When a CrB-type YGe(1 1 0) slab (Cmcm) (15.8 Å thin film) is calculated with HSE12s+SOC (remark: doubtful: it includes the strain energy of another functional's geometry), the surface energy is 1.62 J/m2.
We ran LDA on an In2Ga3AsSb4(0 1 0) slab (Imm2) (8.8 Å thin film) (remark: doubtful: it includes the strain energy of another functional's geometry) and found that its surface energy is 0.62 J/m2.
We ran r²SCAN on the (100) surface of GaAl4P2As3 (Imm2) (7.9 Å film) and found that its surface energy is 0.88 J/m2.
We ran TM on a Z-phase TaCrN(1 0 0) slab (P4/nmm) (7.5 Å thin film) (remark: doubtful: it includes the strain energy of another functional's geometry) and found that its surface energy is 3.82 J/m2.